| Crystal | Space group | System | Theory | Remark | Heat of formation [eV/atom] |
|---|---|---|---|---|---|
| LaYOs4 | F-43m | 1 + 1 superlattice | r2SCAN | - | -0.13 |
| orthorhombic ordered Co₂PtAl₁.₅Ga₁.₅ | Pmmm | (2,2) superlattice | PBEsol | - | -0.56 |
| hexagonal ZnPd₂Zr | P6₃/mmc | - | PET-OMAD-S (machine-learned potential) | - | -0.67 |
| GeZrO3 | R3m | - | HSE06 | - | -2.55 |
| tetragonal PtSrSi₂Ge | I4mm | - | HSE06 | - | -0.68 |
| tetragonal ordered Mo₀.₅W₀.₅Co₄Pt | P4̄m2 | (1,1) superlattice | r2SCAN+rVV10 | doubtful: it includes the strain energy of another functional's geometry | -0.02 |
| monoclinic U₂SbAsSe₂ | P2₁/m | (2,2) superlattice | LDA | doubtful: it includes the strain energy of another functional's geometry | -0.78 |
| orthorhombic PbSnSb₂O₄ICl | Amm2 | (1,1) superlattice | MACE-MPA-0 (machine-learned potential) | - | -1.33 |
| tetragonal Co₃PtZr₂Ge₄ | P4̄m2 | - | PBEsol | - | -0.60 |
| TiTaCo | Fmmm | - | PBEsol | - | -0.26 |
| MnP-type palladium monogermanide | Pnma | - | PBEsol | - | -0.51 |
| fergusonite LuNbO4 | C2/c | - | r2SCAN | - | -3.48 |
| triclinic PdIr₂CoSi₂Ge₂ | P1 | (2,2) superlattice | PBEsol | - | -0.57 |
| tetragonal AuHfGeSi | P4/nmm | - | revTPSS | - | -0.44 |
| orthorhombic RhIrV₂ | Cmmm | (1,1) superlattice | r2SCAN+SOC | - | -0.52 |
| PdCu3 | I4/mmm | - | r2SCAN | - | -0.09 |